Simulation summary

formula & case & functional & remark & result \\
\hline
amorphous phase of InGaZnO₄ (270 K/ps quench) & O atom (bonded to 1 In, 1 Ga and 2 Zn; 3.43 Å from the defect) at an O vacancy holding one H (charge +1; as H on metal; the missing O was bonded to 1 In and 3 Zn; nearest metals Zn at 1.9 Å, Zn at 1.9 Å, Zn at 2.3 Å, In at 2.4 Å and Ga at 3.6 Å) & r2SCAN & such values missed their lab check; a learned potential made the glass & quadrupole coupling C_Q of ¹⁷O -3.03 MHz; field-gradient asymmetry η 0.43 \\
amorphous indium gallium zinc oxide with an atomic ratio of In:Ga:Zn = 1:3:6 & O atom (bonded to 1 Ga and 2 Zn at 1.79 to 2.04 Å), defect-free, quenched sample 3 & r2SCAN & such values missed their lab check; a learned potential made the glass & quadrupole coupling C_Q of ¹⁷O 4.56 MHz; field-gradient asymmetry η 0.89 \\
amorphous indium gallium zinc oxide with an atomic ratio of In:Ga:Zn = 4:2:3 & O atom (bonded to 2 In and 2 Zn; 3.97 Å from the defect) at interstitial H (charge -1; as H on metal; nearest metals Zn at 1.7 Å, In at 2.0 Å, Ga at 2.5 Å, Zn at 3.0 Å and In at 3.1 Å) & HSE06 on r2SCAN geometries & such values missed their lab check; a learned potential made the glass; usually not the lowest form at this charge; includes a lasting rearrangement of the glass & quadrupole coupling C_Q of ¹⁷O 2.51 MHz \\
amorphous indium gallium zinc oxide with an atomic ratio of In:Ga:Zn = 1:1:2 & O atom (bonded to 1 In, 1 Ga and 1 Zn at 1.82 to 2.25 Å), defect-free, quenched sample 5 & LAK on r2SCAN geometries & such values missed their lab check; a learned potential made the glass & quadrupole coupling C_Q of ¹⁷O 5.13 MHz \\